Compound	Symmetry	Method	Remark	Mixing enthalpy with respect to R3m NbSeS and R3m NbTeS [meV atom⁻¹]
Nb4Te3SeS4	Pm	SCAN+rVV10	doubtful: it includes the strain energy of another functional's geometry	-6.603
Nb₄TeSe₃S₄	Pm	PET-MAD-S 1.6 (machine-learned potential)	doubtful: it includes the strain energy of another functional's geometry	-2.599
Nb2TeSeS2	Pm	r²SCAN+D3(BJ)	doubtful: it includes the strain energy of another functional's geometry	-7.049